Simulation summary

When substitutional boron on the silicon site complexed with substitutional carbon on the nitrogen site (B_Si–C_N) in β-trisilicon tetranitride (charge -1, spin 1/2, on the N site with 3 Si at a mean 1.73 Å, about Cs symmetry, nucleus: N with 1 B at 1.62 Å and 2 Si at 1.71 to 1.72 Å, 2.65 Å from the atom with the most spin, mean of 2 alike) is calculated with PBEsol on HSE06 geometries, the isotropic hyperfine parameter A_iso of ¹⁴N is 7.02 MHz, the b(¹⁴N) in A∥ = a + 2b is 1.27 MHz, the quadrupolar coupling constant C_Q for nitrogen-14 is -2.32 MHz and the atomic spin population (Voronoi partitioning) is 0.023 electrons.

We ran DD-PBE0 on HSE06 geometries on a vacancy of Al next to a vacancy of N in wurtzite AlN [P63mc] (charge +1, spin 1/2, about C1 symmetry, nucleus: N with 4 Al at 1.88 to 1.90 Å, 2.91 Å from the atom with the most spin, the lower in isotropic coupling's size of 2 such) and found that its isotropic hyperfine parameter A_iso of ¹⁴N is 3.44 MHz, its b(¹⁴N) in A∥ = a + 2b is 1.83 MHz, its quadrupolar coupling constant C_Q for nitrogen-14 is -0.09 MHz and its atomic spin population (Voronoi partitioning) is 0.031 electrons.

When substitutional boron on the silicon site (B_Si) in sinoite (disilicon dinitride oxide) (charge 0, spin 1/2, about C1 symmetry, nucleus: N with 3 Si at 1.71 to 1.75 Å, 2.83 Å from the atom with the most spin) is calculated with HSE06, the isotropic hyperfine parameter A_iso of ¹⁴N is 3.57 MHz, the b(¹⁴N) in A∥ = a + 2b is 1.84 MHz, the quadrupolar coupling constant C_Q for nitrogen-14 is -2.18 MHz, the EFG asymmetry parameter η is 0.16, the atomic spin population (Voronoi partitioning) is 0.031 electrons and the s contribution to the site's PAW-sphere spin magnetisation is 0.002 electrons.

When a vacancy of N next to interstitial H in wurtzite GaN [P63mc] (charge +1, spin 1/2, about Cs symmetry, nucleus: N with 4 Ga at 1.90 to 1.95 Å, 4.76 Å from the atom with the most spin) is calculated with HSE06 (remark: this charge is never the stable one), the isotropic hyperfine parameter A_iso of ¹⁴N is 8.79 MHz, the b(¹⁴N) in A∥ = a + 2b is 1.32 MHz, the quadrupolar coupling constant C_Q for nitrogen-14 is 0.23 MHz, the EFG asymmetry parameter η is 0.34, the atomic spin population (Voronoi partitioning) is 0.026 electrons and the s contribution to the site's PAW-sphere spin magnetisation is 0.003 electrons.

We ran HSE06 on a vacancy of B in h-BN [P63/mmc] (at the measured lattice, charge -2, spin 1/2, about Cs symmetry, nucleus: N with 2 B at 1.39 to 1.40 Å, with the most spin, mean of 2 alike) and found that its isotropic hyperfine parameter A_iso of ¹⁴N is 100 MHz, its b(¹⁴N) in A∥ = a + 2b is 22.0 MHz, its atomic spin population (Voronoi partitioning) is 0.446 electrons, its s contribution to the site's PAW-sphere spin magnetisation is 0.039 electrons and its p-orbital spin population in the atom's PAW sphere is 0.315 electrons.